Computed values

formula	functional	remark	log10(k_des/s⁻¹) at 200 °C	log10(k_des/s⁻¹) at 300 °C	log10(k_des/s⁻¹) at 400 °C
AlHBr₂* on Al-terminated Al₃Ta(110)	detailed balance with unit sticking on r2SCAN+rVV10//rev-vdW-DF2	the same calculation in rev-vdW-DF2 missed its lab check on binding energies	-9.0	-4.5	-1.3